According to r2SCAN, an O atom (bonded to 2 In and 2 Zn; 2.90 Å from the defect) at an O vacancy (charge 0; the missing O was bonded to 2 In and 1 Zn; nearest metals In at 1.6 Å, In at 1.7 Å, Zn at 2.2 Å, Ga at 3.2 Å and Zn at 3.3 Å) in reduced-density amorphous InGaZnO4 (ρ = 5.24 g cm⁻³) (remark: such values missed their lab check; a learned potential made the glass) has a ¹⁷O C_Q of -1.67 MHz and a η (EFG) of 0.52.